formula  space group  system  functional  result
ordered GaP0.5As0.5  -  (110) film, thickness ~10 Å, Sb replacing the outermost As atoms  DFT (PBEsol)  calculated minimum direct band gap 0.612 eV
LaTa6Sn6  P6/mmm, no. 191  neutral La self-interstitial, 26 atoms/cell  HSE06 hybrid DFT  D(E) averaged from about 0.4 eV below to about 0.4 eV above EF 0.336 states/eV per atom